Ba2O6TiZr in P4mm, neutral oxygen-site vacancy (next to 2 Zr), 30-atom host supercell, chemical potentials taken from the elemental phases | MACE-MPA-0 (machine-learned potential) | formation enthalpy 5.96 eV
Ba2SrTi3O9 in Pm, neutral Ba vacancy (site 1 of 2), 30-atom cell, from the pure elements | r2SCAN | formation enthalpy 9.70 eV
Hf4ZrC5 in R-3m, neutral C vacancy (site 1 of 3), 30-atom cell, from the pure elements | PBE | formation enthalpy 0.98 eV
N6Nb3Ta2Zr in Cm, neutral nitrogen-site vacancy (next to 5 Nb and 1 Zr), 36-atom host supercell, chemical potentials taken from the elemental phases | r2SCAN | formation enthalpy 2.97 eV